Simulation summary

formula; symmetry; theory; result
Br₄K₂RbTl; P2/m, monoclinic; r²SCAN+rVV10; E_f -1.7 eV atom⁻¹
ordered Rb₀.₅Na₀.₅In₂; P6/mmm, hexagonal; DFT (r2SCAN); "average Bader volume per Rb atom 31.9 Å3; average Bader volume per Na atom 9.8 Å3; average Bader volume per In atom 37.8 Å3"
CsTlTe; C2/m; r²SCAN+rVV10; atomic volume 46 Å³/atom
CaSe₄Y₂; Imma, orthorhombic; r²SCAN+rVV10; "single-crystal elastic constant C44 25.9 GPa; single-crystal elastic constant C55 27.5 GPa; single-crystal elastic constant C66 38.6 GPa"
Rb2AgInCl6 double perovskite; Fm-3m; DFT (r2SCAN); r²SCAN energy gap without spin-orbit interaction 1.53 eV
Ba3ScGa2O8; C2/m; DFT (r2SCAN); "m*_DOS (electrons) 3.2 m_0; effective density of states for electrons at T = 300 K 1.4e+20 cm⁻³; energy separation to the next conduction band of the same spin 3.97 eV; ΔE from CBM to opposite-spin CBM 3.19 eV; valence-band hole effective mass 2.2 m_0; mdh* 3.3 m_0"
Br₁₄Cs₆Fe₃; P1, triclinic; r²SCAN+U+rVV10; E_f -1.4 eV atom⁻¹
NiRhW; Imm2, orthorhombic; DFT (r2SCAN); "wavelength of the dip in R(λ) 420 nm; reflectivity at the bottom of the spectral dip 59 %"